Computed values

- hexagonal gallium nitride, vacancy-As pair (VN–AsN), net spin 0 μB at charge +1 and 1 μB at charge 0, in a metastable form at charge +1: HISS (remark: such values missed their lab check) vertical PL energy, conduction band electron captured by the defect at q = +1 0.12 eV, vertical photoionization energy for electron emission from charge state 0 1.81 eV, vertical emission energy for radiative capture of a hole by the defect in charge state 0 2.25 eV, vertical photoionization energy for hole emission from charge state +1 3.94 eV
- 4H-silicon carbide, Al-on-C substitution (AlC), on the hexagonal site of C, net spin 1 μB at charge 0 and 0 μB at charge -1, in a metastable form at charge -1: HSE06 (remark: the same atoms are lower as another defect; such energies were too low in their lab check) vertical PL energy, conduction band electron captured by the defect at q = 0 0.93 eV, vertical photoionization energy for electron emission from charge state -1 1.65 eV, vertical emission energy for radiative capture of a hole by the defect in charge state -1 1.49 eV, vertical photoionization energy for hole emission from charge state 0 2.21 eV
- HfZrO4 (HZO) (space group Pc), Rh-on-Hf substitution (RhHf), net spin 1 μB at charge 0 and 0 μB at charge -1: HISS (remark: such values missed their lab check) vertical PL energy, conduction band electron captured by the defect at q = 0 3.24 eV, vertical photoionization energy for electron emission from charge state -1 5.18 eV
- silicon-I, Se-Au pair (SeSi–AuSi), net spin 1 μB at charge 0 and 0 μB at charge -1: HISS (remark: such values missed their lab check) vertical PL energy, conduction band electron captured by the defect at q = 0 0.09 eV, vertical photoionization energy for electron emission from charge state -1 0.40 eV, vertical emission energy for radiative capture of a hole by the defect in charge state -1 1.02 eV, vertical photoionization energy for hole emission from charge state 0 1.33 eV